Computed values

| crystal | system | theory | remark | isotropic HFCC of ⁸⁹Y [MHz] | anisotropic ⁸⁹Y hyperfine parameter b (A∥ = a + 2b) [MHz] |
|---|---|---|---|---|---|
| cubic Y2O3 | H_{i}-H_{i} associate, charge -1, spin 1/2, about C3 symmetry, nucleus: Y with 6 O at 2.29 Å and 1 H at 2.49 Å, 2.49 Å from the atom with the most spin | r2SCAN on HSE06 geometries | this charge is never the stable one; the isotropic part lacks core polarization | 7.10 | -0.45 |